DFT results

[DFT-HSE06] SrSn3Nb8O24 in C2: calculated band gap with spin-orbit coupling = 2.80 eV